Simulation summary

crystal & space group & case & method & Seebeck coefficient α at room temperature for 10¹⁹ cm⁻³ electron doping with relaxation time τ ∝ 1/DOS [uV/K] & thermoelectric power for 10¹⁹ holes/cm³ at room temperature in the DOS scattering model [uV/K] \\
\hline
Cu1 S1 Sb1 & Pnma, No. 62 & temperature: 300, bands: hse06, doping: 19 & Boltzmann transport with scattering in proportion to the density of states (r²SCAN's bands fitted to HSE06's, with spin-orbit coupling) & -261 & 145 \\